Calculated properties

Formula	Space group	Case	Functional	Lowest ω_opt(Γ) (< 0 if imaginary) [cm^-1]
MoPt2	Immm, no. 71	uniaxial strain ε = -1.5% along [100]	DFT-PBEsol	110.8
Na2Pb2S3	C2/m	-	DFT (LDA)	53.38
InRh2NiC	P4/mmm, no. 123	-	DFT-PBEsol	104.2
HfP2O6F2	P-3m1, no. 164	-	rVV10	20.20
IrPt2Ag	Pmmm	-	PET-OMat-S (machine-learned potential)	88.71
VOCl2Br	C2/m, no. 12	-	HSE06+D3(BJ)	-544.5
InAl4Sb5	I-4	-	HISS+SOC	74.56
Ag2CuSn	P4/mmm, no. 123	-	DFT-PBEsol	72.53